[r2SCAN with HSE06 band edges] Ba3F3N [#11], C_N defect: zero-phonon line for hole capture in charge state -1 = 1.68 eV, Franck–Condon relaxation energy on hole trapping by the -1 charge state = 0.67 eV, ⟨ħω⟩ (h⁺ capture, initial q = -1) = 30 meV, lower bound on the electron–phonon coupling strength (Huang–Rhys S) for hole capture at defect charge -1 = 22.4, ΔE_b (classical, nonradiative hole capture, q = -1) = 0.38 eV, luminescence peak if a centre of charge -1 captures a hole radiatively = 1.01 eV
[r2SCAN with HSE06 band edges] H-type La2Si2O7 [P-1], O vacancy, site 2i at 0.06 0.98 0.15 (remark: further charges may be stable): PL FWHM (300 K, electron capture, initial charge +1) = 0.77 eV
[r2SCAN+rVV10] Ga2GeNa2Se6(100) surface [#43], outermost layer Se, subsurface Na, from the bulk band edges: IP = 6.17 eV
[r2SCAN with HSE06 band edges] Cu2O4W [#2], Cl_O defect, 2i site at (0.49, 0.45, 0.66), under the growth conditions most favorable for the defect: formation energy E_f of the defect with charge +1 for a Fermi level at the top of the valence band = 0.87 eV, formation energy E_f of the defect with charge 0 for a Fermi level at the top of the valence band = 2.13 eV, formation energy E_f of the defect with charge -1 for a Fermi level at the top of the valence band = 4.00 eV
[r2SCAN+rVV10] Bi3In3S8(01-12) surface [#166], outermost layer a half-occupied layer of Bi2S2, subsurface S: tensile surface stress τ averaged over in-plane directions = 0.9 N/m
[r2SCAN+rVV10 with HSE06 band edges] La4N2Se3 [#15], Se_i defect: zero-phonon line for hole capture in charge state +1 = 1.23 eV, Franck–Condon relaxation energy on hole trapping by the +1 charge state = 1.33 eV
[DFT (r2SCAN)] Sr2Sn(OH)8 [P21/c], (001) surface, ending in half a plane of O4H2 over 2 H: surface energy γ = 0.71 J m⁻²
[r2SCAN with HSE06 band edges] Ruddlesden-Popper strontium orthostannate [#139], Al_Sn defect (remark: further charges may be stable): zero-phonon transition energy for electron capture by the q = 0 defect = 3.12 eV, Franck–Condon shift for electron capture at charge 0 = 1.29 eV, mean phonon energy ħω for electron capture at q = 0 = 49 meV, HR factor S, lower limit (e⁻ capture, charge state 0) = 26.1, classical electron capture barrier for charge state 0 = 0.65 eV, PL peak position for radiative electron capture by the 0 charge state = 1.83 eV
[r2SCAN+U] BaCoO2 [P3121], (01-11) surface, ending in half a plane of O over half a plane of Ba, half a plane of O and Co: energy of filled surface states above the top of the valence band = 0.20 eV, tensile surface stress τ averaged over in-plane directions = 0.6 N/m
[hybrid DFT (HSE06)] ordered GaSb0.5As0.5(001) surface [#122], outermost layer a half-occupied layer of Ga, subsurface SbAs, from the bulk band edges: IP = 4.71 eV
[DFT (r2SCAN)] Al5Co6Ga [#65], neutral V_Co defect, Wyckoff position 4k (0, 0, 0.25), Co-rich limit: defect formation energy = 1.05 eV
[hybrid DFT (HSE06)] BaMgO7Si2Sr [#4], V_Si defect, 2a position with (x, y, z) = (0.44, 0.47, 0.6): (2-/-) defect level above the top of the valence band = 3.53 eV, (2-/-) defect level below the bottom of the conduction band = 2.77 eV, (4-/2-) defect level above the top of the valence band = 4.63 eV, (4-/2-) defect level below the bottom of the conduction band = 1.67 eV